Formula & System & Theory & Remark & Result \\
\hline
V_O defect in a stack of m-ZrO₂(010) sandwiched between TiN(001) electrodes, with added O at an areal density of 5.5 nm⁻² & 2.0 angstrom from the electrode's outer atomic plane at interface no. 2, bonding partners 1 Ti and 2 Zr, 9.2×10¹³ per square centimetre & r²SCAN & one site in one model; the defect moves or rebonds away from this site; includes a wider rearrangement of the stack; not checked against measurements & formation energy with the electron reservoir at the electrode Fermi level and O₂ molecules as the atomic reservoir 2.78 eV; scavenging energy to move this site's O into the electrode (negative if favourable), on an inner site of the electrode's N, which is pushed towards the interface or into it 1.92 eV; energy to transfer this site's O onto an already vacant N site of the electrode (negative if energetically favourable) -2.07 eV; ΔE_seg of O from this site to the nearer interface (negative = favourable) 0.91 eV \\
an N vacancy in a stack of amorphous Al2O3 between TiN(001) electrodes & 4.2 Å inside the electrode from interface 1, at a site bonded to 6 Ti, 8.6×10¹³ per cm² & HSE & one site in one model; not checked against measurements & formation energy with the electron reservoir at the electrode Fermi level and N₂ molecules as the atomic reservoir 2.52 eV \\
an O vacancy in a stack of monoclinic HfO2(010) between Mo(110) electrodes & 7.1 Å from the electrode's outer plane at interface 2, in the monoclinic HfO2, at a site bonded to 3 Hf, 9.4×10¹³ per cm² & HSE & one site in one model; not checked against measurements & formation energy with the electron reservoir at the electrode Fermi level and O₂ molecules as the atomic reservoir 6.53 eV; O scavenging energy with the electrode interior taking up this site's O interstitially (negative = energy gain) 6.05 eV; ΔE_seg of O from this site to the nearer interface (negative = favourable) 1.81 eV \\
V_O defect in the TiN(001)–a-HfO₂–TiN(001) sandwich & distance to the outermost electrode plane 4.3 Å, interface 1, in am-HfO₂, coordination 2 Hf, sheet density 8.6×10¹³ cm⁻² & r²SCAN & one site in one model; only metastable here; not checked against measurements & formation energy with the electron reservoir at the electrode Fermi level and O₂ molecules as the atomic reservoir 6.46 eV; O scavenging energy with the electrode interior taking up this site's O interstitially (negative = energy gain) 8.06 eV; energy to transfer this site's O onto an already vacant N site of the electrode (negative if energetically favourable) 1.83 eV; ΔE_seg of O from this site to the nearer interface (negative = favourable) 2.29 eV \\
Cl_O in the TaN(001)/a-HfO₂/TaN(001) stack with 4.8 excess O per nm² & 2.0 angstrom from the electrode's outer atomic plane at interface no. 1, bonding partners 2 Hf and 1 Ta, 8.0×10¹³ per square centimetre & HSE & one site in one model; includes a wider rearrangement of the stack; not checked against measurements & E^f at EF of the metal electrode, vs. Cl₂ and O₂ molecules 3.33 eV \\
Ta vacancy in a stack of amorphous Al2O3 between TaN(001) electrodes with 4.8 more O per nm² & outermost electrode layer at interface 1, site coordinated by 5 N + 1 O, 8.0×10¹³ cm⁻² & LAK & one site in one model; not checked against measurements & formation energy at the electrode's Fermi level (against bcc Ta) 0.29 eV \\
O_i defect in an MIM stack, Ru(0001)/a-HfO₂/Ru(0001) & z = 7.5 Å from the electrode's outer plane, interface 1, within a-HfO₂, 10.5×10¹³ cm⁻² & HSE & one site in one model; includes another atom's leaving its site; includes a wider rearrangement of the stack; a lone defect's would differ; run without spin; only one void was searched; not checked against measurements & formation energy with the electron reservoir at the electrode Fermi level and O₂ molecules as the atomic reservoir -3.39 eV \\
Al at Hf's lattice site in an m-HfO₂(010) stack between Pt(111) electrodes & distance to the outermost electrode plane 3.1 Å, interface 1, in HfO₂ (monoclinic), coordination 7 O, sheet density 9.4×10¹³ cm⁻² & r²SCAN & one site in one model; the defect moves or rebonds away from this site; not checked against measurements & E_f at the electrode Fermi level, relative to fcc Al and hcp Hf 2.12 eV \\
O vacancy in a stack of orthorhombic Hf0.5Zr0.5O2 between W(001) electrodes with 6.0 more O per nm² & in Hf₀.₅Zr₀.₅O₂ (orthorhombic), d = 7.1 Å from the outer electrode plane at interface 1, bonded neighbors 1 Hf + 2 Zr, 7.5x10^13 cm^-2 & LAK & one site in one model; only metastable here; not checked against measurements & formation energy with the electron reservoir at the electrode Fermi level and O₂ molecules as the atomic reservoir 6.28 eV; O scavenging energy with the electrode interior taking up this site's O interstitially (negative = energy gain) 6.58 eV; ΔE_seg of O from this site to the nearer interface (negative = favourable) 2.14 eV \\
interstitial O in an amorphous HfO₂ stack with W(110) electrodes on both sides and 6.2 extra O per nm² & interface #1, 1.3 Å from the electrode's outermost atomic layer, 8.8×10¹³/cm² & LAK & one site in one model; includes a wider rearrangement of the stack; not checked against measurements & formation energy with the electron reservoir at the electrode Fermi level and O₂ molecules as the atomic reservoir -3.88 eV \\
Ti vacancy in a stack of orthorhombic Hf0.5Zr0.5O2 between TiN(111) electrodes with 5.6 more O per nm² & 2.3 Å deep in the electrode from interface 1, site with 6 N nearest neighbours, areal density 6.3×10¹³ cm⁻² & r²SCAN & one site in one model; not checked against measurements & formation energy at the electrode's Fermi level (against hcp Ti) 3.10 eV \\
N_O in the TiN(001)/a-Ta₂O₅/TiN(001) stack with 5.2 excess O per nm² & distance to the outermost electrode plane 9.9 Å, interface 1, in am-Ta₂O₅, coordination 2 Ta, sheet density 8.6×10¹³ cm⁻² & HSE & one site in one model; not checked against measurements & E^f at EF of the metal electrode, vs. N₂ and O₂ molecules 3.95 eV \\
Al on N's site in a stack of amorphous HfO2 and amorphous SiO2 between TiN(001) electrodes with 1.7 more O per nm² & 2.3 Å from the electrode's outer plane at interface 1 (with the amorphous HfO2), at a site bonded to 5 Ti, 8.6×10¹³ per cm² & LAK & one site in one model; the defect moves or rebonds away from this site; includes another atom's leaving its site; includes a wider rearrangement of the stack; not checked against measurements & formation energy at the electrode's Fermi level (against fcc Al and N2 molecules) 4.54 eV \\
aluminum substituted for molybdenum in a stack of amorphous Al₂O₃ sandwiched between Mo(110) electrodes with 6.2 extra oxygen atoms per square nanometer & 1.0 angstrom from the electrode's outer atomic plane at interface no. 1, bonding partners 6 Mo and 3 O, 8.9×10¹³ per square centimetre & GGA-PBEsol & one site in one model; not checked against measurements & formation energy at the electrode's Fermi level (against fcc Al and bcc Mo) -0.96 eV \\
interstitial O in an amorphous SiO₂ stack with W(110) electrodes on both sides and 1.8 extra O per nm² & z = 8.6 Å from the electrode's outer plane, interface 2, within a-SiO₂, 8.8×10¹³ cm⁻² & HSE & one site in one model; a lone defect's would differ; only one void was searched; not checked against measurements & formation energy with the electron reservoir at the electrode Fermi level and O₂ molecules as the atomic reservoir 1.12 eV \\
N interstitial in a TiN(001)/amorphous SiO₂/TiN(001) stack containing 1.7 additional O per nm² & interface #1, 2.0 Å from the electrode's outermost atomic layer, 8.6×10¹³/cm² & HSE & one site in one model; not checked against measurements & formation energy with the electron reservoir at the electrode Fermi level and N₂ molecules as the atomic reservoir 0.30 eV \\
an O vacancy in a stack of amorphous Al2O3 between Pt(111) electrodes & 2.3 Å from the electrode's outer plane at interface 1, at a site bonded to 2 Al + 1 Pt, 9.9×10¹³ per cm² & GGA-PBEsol & one site in one model; only metastable here; not checked against measurements & formation energy with the electron reservoir at the electrode Fermi level and O₂ molecules as the atomic reservoir 3.68 eV; O scavenging energy with the electrode interior taking up this site's O interstitially (negative = energy gain) 4.75 eV; ΔE_seg of O from this site to the nearer interface (negative = favourable) 2.71 eV \\
La substituting for Hf in a Ti₃AlC(001)/monoclinic HfO₂(001)/Ti₃AlC(001) stack & distance to the outermost electrode plane 8.3 Å, interface 2, in HfO₂ (monoclinic), coordination 7 O, sheet density 7.5×10¹³ cm⁻² & r²SCAN & one site in one model; far spins add noise; not checked against measurements & defect formation energy (DFE) at the electrode's EF, w.r.t. La(dhcp) and Hf(hcp) 0.37 eV \\
Cl on O's site in a stack of amorphous SiO2 between Mo(110) electrodes with 1.8 more O per nm² & 2.0 Å from the electrode's outer plane at interface 1, at a site bonded to 2 Mo + 1 Si, 8.9×10¹³ per cm² & HSE & one site in one model; the defect moves or rebonds away from this site; includes another atom's leaving its site; includes a wider rearrangement of the stack; not checked against measurements & E^f at EF of the metal electrode, vs. Cl₂ and O₂ molecules 1.73 eV \\
Si site occupied by Al in a stack of amorphous SiO₂ between two Ru(0001) contacts with an extra 1.1 O per nm² & distance to the outermost electrode plane 5.0 Å, interface 1, in am-SiO₂, coordination 4 O, sheet density 10.5×10¹³ cm⁻² & LAK & one site in one model; includes another atom's leaving its site; includes a wider rearrangement of the stack; not checked against measurements & formation energy at the electrode's Fermi level (against fcc Al and Si) -0.90 eV \\